Calculated properties

Compound, Symmetry, Method, net magnetization [Bohr magnetons per atom]
YHfFe2Co2, No. 44, LDA, 0.7
TlCoVO4, Cm, PBE+U, 0.0
CsRb2V2F9, No. 194, r2SCAN, 0.3
MoRhCo2, P3m1, LDA (VWN), 0.6
MnFeAs, No. 189, PBEsol, 1.5
Ni3Fe4, No. 12, r2SCAN, 1.9
Li2CoTiO4, No. 2, HSE06, 0.4
EuSnN2, No. 156, PBEsol, 1.7